First-principles data

With HSE06@PBE, we obtain for Sb2Se3 (space group Pnma) (uniaxial strain ∥ [001]: -4.5%) a theoretical band gap of 0.99 eV. In the lab, unstrained Sb2Se3 (orthorhombic, Pnma) shows a band gap of 1.2 eV.
Calculations on GeScInSe4 (space group I-4m2) (+3% equibiaxial strain in (001)) with revPBE yield a theoretical band gap of 0.00 eV.